First-principles data

r2SCAN+rVV10 gives ordered CuSe0.5S1.5 (P2_1, #4) a smallest principal value of ħω_p of 4.11 eV, an intermediate principal plasma energy normalized to the largest of 0.99, a flat-surface solar absorptance of 55 %, a light transmittance τv of a layer of thickness 10 nm under daylight illumination of 73 %, a plasmonic quality factor −ε1/ε2 at 633 nm of 0.00 and a reflectance (633 nm) of 8 %.